| crystal | case | theory | remark | O(film)–Al(electrode) contacts per unit interface area [per nm²] | shortest distance from a film oxygen atom to an electrode aluminum atom [Å] | mean contact distance between the film's oxygen and the electrode's aluminum atoms [Å] | Zn(film)–Al(electrode) contacts per unit interface area [per nm²] | shortest distance from a film zinc atom to an electrode aluminum atom [Å] | mean contact distance between the film's zinc and the electrode's aluminum atoms [Å] |
|---|---|---|---|---|---|---|---|---|---|
| a shorted capacitor of wurtzite Zn0.67Mg0.33O (0001) between Al-ended RhAl(001) electrodes | 8 cation planes thick, ordered alloy with zigzag chains of the rarer cation, CsCl-type RhAl strained to fit the film, single domain, at the interface that the polarization points toward | r2SCAN+rVV10 | not checked against measurements; the electrode is strained by up to 5.8%; an interface reacted; the film reconstructed here | 7.3 | 1.78 | 1.81 | 7.3 | 2.52 | 2.71 |